Calculations on TaNbCo₆ in Fm3̄m (+2% (110) biaxial strain) with DFT (r2SCAN) yield an EPC constant λ of 0.185 and an electronic MFP λ_e (T = 300 K) of 11.97 nm.
With DFT-PBEsol, we obtain for Hf₂Ir in I4/mmm (remark: doubtful) an EPC constant λ of 0.469.
Calculations on WNbSiN in Pmm2 with DFT (r2SCAN) yield an EPC constant λ of 0.653 and an electronic MFP λ_e (T = 300 K) of 5.949 nm.
With DFT (r2SCAN), we obtain for TaWNb₂P₄ in Fmm2 an EPC constant λ of 0.205 and an electronic MFP λ_e (T = 300 K) of 11.71 nm.